periclase (MgO); DFT-PBEsol; theoretical direct gap Eg,dir: 4.647 eV; vs experimental value: band gap 7.8 eV (direct)
ordered Mg0.5Hg0.5SiP2 in I-4; DFT-r2SCAN; theoretical direct gap Eg,dir: 1.804 eV